Calculated properties

G0W0@ωB97X-D3(BJ)//ωB97X-D3(BJ) gives gaseous SiCl3(NH3) (name: amminetrichlorosilicon) (remark: not checked against measurements) a binding energy of occupied level 7, counted from the highest, with levels of like energy grouped of 12.2 eV, a binding energy of occupied level 8, counted from the highest, with levels of like energy grouped of 12.3 eV, a binding energy of occupied level 9, counted from the highest, with levels of like energy grouped of 13.2 eV, a binding energy of occupied level 10, counted from the highest, with levels of like energy grouped of 13.6 eV, a binding energy of occupied level 11, counted from the highest, with levels of like energy grouped of 14.0 eV and a binding energy of occupied level 12, counted from the highest, with levels of like energy grouped of 14.1 eV.

RPBE predicts that SiO2 (P41212) (α-cristobalite type, uniaxial-stress tension in the [100] direction, remaining stresses relaxed) has a true stress in tension at 6.9% strain of 5.62 GPa, a true stress in tension at 7.5% strain of 6.61 GPa, a true stress in tension at 10% strain of 10.2 GPa, a true stress in tension at 12.5% strain of 13.9 GPa, a true stress in tension at 15% strain of 17.5 GPa and a true stress in tension at 17.5% strain of 21.2 GPa.

RPBE//r2SCAN+rVV10 gives the reaction C2H5* + H* → C2H6(g) (recombinative desorption) at two top atoms that face each other across a trough (Al-C2H5 and Sb-H) on otherwise clean AlSb(110) surface (1.61 nm² surface cell) (remark: not checked against measurements) a ΔE_rxn (separated products) of -1.06 eV, a reaction energy, final state = products on the surface before desorption of -0.88 eV and an E_des (product) of -0.17 eV.

r2SCAN+rVV10//rev-vdW-DF2 gives CH3CH(CH3)OH(ads) → CH3CH(CH3)O(ads) + H(ads) on Mo(110) at a Cl precoverage of 8.0 nm⁻² (surface cell area 1.12 nm²) (remark: the same calculation in rev-vdW-DF2 missed its lab check on clean surfaces' barriers; the layer rearranges into a higher form than its reference, and a lower one may exist) an E_a from the adsorbed reactant of 0.60 eV.

DFT-r2SCAN predicts that the Si_Ga substitutional defect near the Al2SiO5/GaN(0001) interface (3.5 Å inside GaN from interface 1, Al2SiO5/GaN on the (0001) Ga face) (remark: one site in one model; shallow levels aren't counted) has an equilibrium defect charge state across the full band gap of GaN of 1 e.

RPBE//r2SCAN+rVV10 gives the removal of one surface atom as WO2Cl2(g) on initially bare monoclinic WO3(001), after adsorbing 1.8 HCl per nm² (1.08 nm² cell) (remark: not checked against measurements; an upper bound) an energy cost of removal at the easiest site found, with any ligands abstracted from the surface of 1.21 eV.

r2SCAN with HSE06 band edges gives a Sr atom occupying a Ga lattice site in cubic GaP (atoms exchanged with reservoirs of the pure elements) (remark: not converged with the cell's size; not checked against measurements) a formation energy with the Fermi level at midgap of 1.55 eV and a defect charge state q (E_F at midgap) of -1 e.

r2SCAN + one-dimensional multiphonon theory with HSE06 coupling predicts that a Mo atom occupying a Ge lattice site in rutile GeO2 (P42/mnm) (total spin moment of 1 μB in the +1 charge state and 2 μB in the 0 charge state) (remark: other routes probably dominate; such values missed their lab check badly, and real capture can be far faster) has an electron capture cross section by direct multiphonon emission at 300 K for the defect in charge state +1 of 1.3e-22 cm².

DFT-PBEsol gives the band of the bend of OH bonded to two La (mixed with the bend of OH bonded to three La; the 3rd highest in wavenumber of 3 such; one mode per cell) at the reacting site before the step O-H* + MoO2Cl2 → O-MoO2Cl* + HCl on hydroxylated (0001) face of La2O3 in the hexagonal phase with an areal density of 10.0 OH per nm² (cell area 1.2 nm²) (remark: not checked against measurements; one of several forms of this termination) an IR band intensity per simulation cell (electric field along the surface normal) of 18 km/mol.

DFT-r2SCAN predicts that heavily doped BAs (F-43m) with 1.56% substitution of B by Zn ([Zn] = 5.7×10²⁰ cm⁻³) (regularly spaced neutral dopants, constrained to the pristine r2SCAN cell, no SO coupling) (remark: not checked against measurements) has a band velocity at E_F normalised to the undoped value after correction for band folding by the dopant array of 0.90, a retained spectral weight (unfolded band, Fermi surface) of 74 %, a proportion of the band's wavefunction weight on Zn sites at E = E_F of 5.7 % and a replaced-atom character of the undoped band at the Fermi surface of 0.7 %.

rev-vdW-DF2 on r2SCAN+rVV10 geometries predicts that one N2 molecule in glassy HfAl2O5 (at one supercell's bottleneck, with a closest N–O contact of 2.03 Å and its centre 1.89 Å from the nearest atom of the empty host) (remark: not checked against measurements; a learned potential made the glass; for the intact gas, which may also react with the glass; the gas reacts beyond the saddle; the gas is partly an ion, which semilocal DFT favours; a lower path may be missing) has an activation energy of permeability (peak of the lowest-barrier path across the glass, gas-phase reference) of 5.39 eV and a diffusion activation energy E_D (maximum along the most favourable pathway through the glass, measured from the most stable site) of 4.49 eV.

r2SCAN-D4/SMD//B3LYP-D4 gives the breaking of the Si-O bond in a cluster model of SiO2, Si(OSiH3)(OH)2-OSiH3, on reaction with F⁻ in the aqueous phase (no extra explicit H2O, [etchant] = 1 M, associative mechanism) (remark: this method missed its lab check; with so few waters the separated reactants lie too high, so the etchant seems too reactive) a Gibbs free energy of the reactant complex relative to the separated reactants at 25 °C of -51.0 kJ mol⁻¹, a first transition-state free energy referenced to the reactants at infinite separation (silicon–fluorine bond formation, 25 °C) of -33.6 kJ mol⁻¹, a ΔG_IM relative to the sum of the isolated reactants (adduct intermediate, T = 25 °C) of -61.1 kJ mol⁻¹, a relative free energy of TS2 at 25 °C (Si-O cleavage, separated reactants taken as zero) of -20.2 kJ mol⁻¹ and a relative free energy of the product complex (PC) at 25 °C, with the sum of the isolated reactants set to zero of -46.6 kJ mol⁻¹.